F₄MnRb (P2₁/c) was studied in PBEsol+DMFT at 600 K, where its magnetic-ion contribution to the states at the poorer edge of that gap equals 80 %.
hexagonal CsNiF3 (P63/mmc) was studied in r2SCAN+DMFT at 600 K, where its magnetic-ion contribution to the states at the poorer edge of that gap equals 79 %.
Li2RuO3 (P21/m) (double counting: following, bands: r2scan, kelvin: 600) was studied in r2SCAN+DMFT at 600 K, where its magnetic-ion contribution to the states at the poorer edge of that gap equals 0.00 %.